Q: What does r2SCAN give for Li3Zn2Sn4 [P6_3/mmc]?
A: The shear modulus is 30 GPa and the elastic modulus is 73 GPa.